First-principles data

- (010) Al3InAs3Sb surface (Cm, #8), film 4.2 angstroms in thickness: DFT (PBEsol) ionization potential 5.40 eV
- (010) Sn2In3Mg surface (Cmmm, #65), film 14.3 angstroms in thickness: optB88-vdW (remark: doubtful: it includes the strain energy of another functional's geometry) surface energy 0.41 J/m2
- SrRu2Ge2 (I4/mmm), (101) surface, 7.9 Å film: DFT (PBEsol) density of states within about 0.2 eV of the Fermi level 0.837 states/eV per atom
- InAu5 (P4/mmm, #123), point defect Hg_In, 1 of 4 replaced: PBEsol+D3(BJ) density of states within about 0.4 eV of the Fermi level 0.321 states/eV per atom
- MoWS3Se, point defect Br_Se in a sheet, 1 of 6 replaced: TM (remark: doubtful) work function 3.84 eV
- Pd2Pt3, slab cut parallel to the (110) plane, approximately 8 Å thick, {100} in cubic notation: hybrid DFT (HSE06) work function 5.45 eV
- BaSr2ZnF8 (P2/m), neutral F vacancy (4-fold site), 36-atom cell: r²SCAN+rVV10 net spin moment of the cell 1 μB, largest spin moment on one atom 0.244 μB
- Ge3Sn5 (I-42m, #121): DFT (r2SCAN) density 5.553 g/cm³, mean distance to the nearest neighbour 2.677 Å, lattice constant a 6.240 Å, lattice constant c 12.46 Å, mean distance from Sn to its 4 nearest neighbours 2.724 Å
- MoMg3O6 (R3, #146), point defect Sb_Mg (site 1 of 3), 1 of 21 replaced: MS-B86bl (remark: doubtful: it includes the strain energy of another functional's geometry) substitution energy 4.37 eV
- MnY2S4 (I41/amd, #141): DFT (PBEsol) largest spin moment on one atom 4.199 μB
- CuScBaSe3 (Cmcm, #63): MACE-MPA-0+D3(BJ) (machine-learned potential) formation energy -1.55 eV/atom
- Al2CuIr (Fm-3m, #225), point defect Zn_Al, 1 of 16 replaced: DFT (r2SCAN) lattice constant a 5.971 Å, mean distance from the doped site to its 8 nearest neighbours 2.597 Å, change in volume per atom -0.014 %
- (101) Al4AuSc5 surface (P4/mmm, #123), film 9.9 angstroms in thickness: r²SCAN+SOC work function 3.63 eV
- (11-20) CuSrBaGe surface (R3m, #160), film 10.8 angstroms in thickness: PET-OMAD-S (machine-learned potential) surface energy 0.56 J/m2
- Nb4Ta3Zr (P4/mmm, #123), point defect Ti_Zr, 1 of 4 replaced: DFT (PBEsol) substitution energy -0.19 eV
- YLiS2 (I41/amd, #141), point defect O_i[0], 32-atom cell, μ_i = μ_i(pure element): hybrid DFT (HSE06) (remark: doubtful: it includes the strain energy of another functional's geometry) formation energy -0.85 eV
- (100) Al5P2AsSb2 surface (Imm2, #44), film 6.1 angstroms in thickness: HISS+SOC ionization potential 5.80 eV
- RuTiSr2O6 (Fm-3m, #225): hybrid DFT (HSE06) formation energy -2.57 eV/atom
- Ga2AlFe9 (P-3m1, #164): DFT (PBEsol) magnetic moment 1.70 μB/atom
- 3R-CuYO2, point defect Co_Cu, 1 of 7 replaced: r²SCAN+rVV10 substitution energy 0.26 eV
- (11-20) Sr2CN2F2 surface (P-3m1, #164), film 4.0 angstroms in thickness: DFT (LDA) ionization potential 4.88 eV
- Ni8IrTa2 (C2/m, #12): DFT (r2SCAN) theoretical band gap 0.00 eV
- Ni4FeHf (R3m, #160): DFT (r2SCAN) density 10.45 g/cm³, mean distance to the nearest neighbour 2.445 Å, lattice constant a 4.786 Å, lattice constant c 11.27 Å, mean distance from Fe to its 6 nearest neighbours 2.332 Å, mean distance from Ni to its 6 nearest neighbours 2.462 Å
- PdAu3Al (C2/m): SevenNet-0 (machine-learned potential) bulk modulus 125 GPa